DFT results

Within DFT (r2SCAN), In substituting for Si at an a-type threading edge dislocation (TED) in SiC in P6_3mc (4H polytype, Burgers vector 1/3⟨11-20⟩, line along [0001], glide plane (1-100), lowest core structure found, one defect per 10.1 Å of line) (remark: this method missed its lab check in Si; may not be converged with the cell's size; a better reconstructed core would probably bind less) is found to have a defect–dislocation binding energy for q = -1, positive for attraction of 3.09 eV and a defect–dislocation binding energy for q = 0, positive for attraction of 3.92 eV.